Simulation summary

Formula & System & Method & Remark & Result \\
\hline
amorphous HfO2 with 6.7 OH per nm² & reaction O-[C3H9Si]* + Hf(NMe2)4 → O-Hf(NMe2)3* + [C3H9Si]NMe2 (Hf(NMe2)4 = tetrakis(dimethylamido)hafnium) at a full inhibitor layer of methoxytrimethylsilane (bound by SiMe3(OMe) + H* → SiC3H9* + CH4O; 2.5 per nm²), less one molecule per cell,, 1.19 nm² cell, gas at 10 Pa & transition-state theory on ωB97M-V//r2SCAN+rVV10 & not checked against measurements; one patch of a glass that a learned potential made; with estimated vibrations & base-10 logarithm of the per-site net rate in s⁻¹ at 150 °C, assuming no competing reactions -11.8; base-10 logarithm of the per-site net rate in s⁻¹ at 250 °C, assuming no competing reactions -11.0; base-10 logarithm of the per-site net rate in s⁻¹ at 350 °C, assuming no competing reactions -10.5 \\
clean Mo(110) & reaction Si(OH)(OtBu)3 → Si(OH)(OtBu)2* + OtBu* (Si(OH)(OtBu)3 = tris(tert-butoxy)(hydroxy)silane), slab cell with a surface area of 1.12 nm² & r2SCAN+rVV10 & this method missed its lab check on barriers; crowded by its periodic images & transition-state energy relative to the separated reactants -1.68 eV \\